Calculated properties

DFT-r2SCAN predicts that Al$_{2}$CuBa (space group No. 63) has an intrinsic resistivity at 300 K of 27.0 μΩ-cm.

r²SCAN+rVV10 gives BaAu2GeSe3S (space group P1) a shortest Ge–S bond length of 2.25 Å, a shortest Au–S bond length of 2.33 Å, a shortest Ge–Se bond length of 2.38 Å, a shortest Au–Se bond length of 2.44 Å and a shortest Ba–S bond length of 3.32 Å.